* the gas-phase protolysis Rh(MeCp)(chd) + CH3OH → Rh(CH3O)(chd) + MeCpH, MeCpH: 1-methylcyclopentadiene, chd: 1,3-cyclohexadiene: ωB97X-D3(BJ) activation entropy at 298 K and 1 bar relative to the separated reactants on the singlet surface -148.7 J/(mol K), ZPE contribution to ΔH‡ relative to the separated reactants on the singlet surface -11.8 kJ/mol
* the gas-phase protolysis VCl4 + N2H4 → V(NH2NH)Cl3 + HCl: ωB97X-D3(BJ) molar activation entropy from infinitely separated reactants along the doublet reaction path at 1 bar and 298 K -162.7 J/(mol K), zero-point energy of the doublet transition state relative to the separated reactants -1.5 kJ/mol
* homogeneous gas-phase protolytic reaction between SiHI$_{2}$OCH$_{3}$ and CH$_{3}$OH producing SiI$_{2}$(OCH$_{3}$)$_{2}$ and H$_{2}$: ωB97X-D3(BJ) activation entropy at 298 K and 1 bar relative to the separated reactants on the singlet surface -171.8 J/(mol K), ZPE contribution to ΔH‡ relative to the separated reactants on the singlet surface -5.6 kJ/mol
* gas-phase reaction Mo((CH$_{3}$)$_{3}$CN)2(N(CH$_{3}$)$_{2}$)2 + N$_{2}$H$_{4}$ ⟶ Mo((CH$_{3}$)$_{3}$CNH)((CH$_{3}$)$_{3}$CN)(N(CH$_{3}$)$_{2}$)2(NH$_{2}$NH), an addition: ωB97X-D3(BJ) activation entropy at 298 K and 1 bar relative to the separated reactants on the singlet surface -200.7 J/(mol K), ZPE contribution to ΔH‡ relative to the separated reactants on the singlet surface -5.2 kJ/mol
* homogeneous gas-phase protolytic reaction between NiCl$_{2}$ and HBr producing NiBrCl and HCl: ωB97X-D3(BJ) entropy of activation at 298 K and 1 bar relative to the separated reactants on the triplet path -115.4 J/(mol K), ΔZPE‡ relative to separated reactants (triplet path) -3.1 kJ/mol
* gas-phase oxidative addition of CH$_{3}$CH$_{2}$I to Pt(PF$_{3}$)$_{3}$ to form Pt(C$_{2}$H$_{5}$)I(PF$_{3}$)$_{3}$: ωB97X-D3(BJ) activation entropy at 298 K and 1 bar relative to the separated reactants on the singlet surface -177.6 J/(mol K), ZPE contribution to ΔH‡ relative to the separated reactants on the singlet surface -0.4 kJ/mol
* gas-phase protolysis Cu(dmap)2 + (CH3)2NNH2 → Cu(CH3N(CH3)NH)(dmap) + Hdmap, Hdmap: 1-dimethylamino-2-propanol, dmap: 1-dimethylamino-2-propoxide: ωB97X-D3(BJ) molar activation entropy from infinitely separated reactants along the doublet reaction path at 1 bar and 298 K -200.9 J/(mol K), zero-point energy of the doublet transition state relative to the separated reactants -5.0 kJ/mol
* gas-phase oxidative addition Ir(EtCp)(CO) + H2O → IrH(EtCp)(OH)(CO): ωB97X-D3(BJ) entropy of activation at 298 K and 1 bar relative to the separated reactants on the triplet path -142.8 J/(mol K), ΔZPE‡ relative to separated reactants (triplet path) -6.4 kJ/mol
* BH(CH$_{3}$)$_{2}$ + SiH$_{4}$ → BH$_{2}$CH$_{3}$ + SiH$_{3}$CH$_{3}$ (gas-phase ligand exchange): ωB97X-D3(BJ) activation entropy at 298 K and 1 bar relative to the separated reactants on the singlet surface -164.0 J/(mol K), ZPE contribution to ΔH‡ relative to the separated reactants on the singlet surface 19.8 kJ/mol
* abstraction reaction RuCl2(CO)3 + CH3 → RuCl(CO)3 + CH3Cl in the gas phase: ωB97X-D3(BJ) (ωB97X-V for some structures) molar activation entropy from infinitely separated reactants along the doublet reaction path at 1 bar and 298 K -145.4 J/(mol K), zero-point energy of the doublet transition state relative to the separated reactants 13.5 kJ/mol
* homogeneous gas-phase protolytic reaction between TaH$_{2}$Br$_{3}$ and H$_{2}$ producing TaH$_{3}$Br$_{2}$ and HBr: ωB97X-D3(BJ) activation entropy at 298 K and 1 bar relative to the separated reactants on the singlet surface -103.5 J/(mol K), ZPE contribution to ΔH‡ relative to the separated reactants on the singlet surface 6.9 kJ/mol
* gas-phase reaction Hf(CH3O)(MeCp)2(CH3) + SiH(NH2)3 → HfH(CH3O)(MeCp)(CH3) + Si(NH2)3(cyclo[C(CH3)CHCHCHCH]), second reactant: a molecular model of a hydride on nitride; surface modeled: silicon nitride: ωB97X-D3(BJ) (remark: another of the model's groups binds in the highest saddle, which may lie too low) activation entropy at 298 K and 1 bar relative to the separated reactants on the singlet surface -214.7 J/(mol K), ZPE contribution to ΔH‡ relative to the separated reactants on the singlet surface 7.0 kJ/mol